Computed values

bare Mo(110) vs. a-SiO2 (4.1 OH/nm²), initial uptake of tricarbonyl(cycloheptatriene)molybdenum after the inhibitor pyridine (100 Pa; a layer with a one-molecule gap in each cell wherever it stays), precursor partial pressure 10 Pa | transition-state theory on r2SCAN+rVV10 (no better than guessing on published processes) (remark: this method missed its lab check on sticking probabilities; first steps on ideal surfaces, not a film's selectivity; one patch of a glass that a learned potential made; the limits are for a further step that takes 1 s or no time; the slab has a lower form; this approach missed its lab check on selectivity; uptake on Mo(110) is rough; uptake on SiO2 may be too low) | log10 uptake-rate ratio, Mo(110) over SiO2, at 250 °C (lower bound) -6.9 | log10 uptake-rate ratio, Mo(110) over SiO2, at 350 °C (lower bound) -6.1 | maximum log10 ratio of uptake rates, Mo(110) over SiO2, at 250 °C (upper bound) -4.2 | maximum log10 ratio of uptake rates, Mo(110) over SiO2, at 350 °C (upper bound) -1.7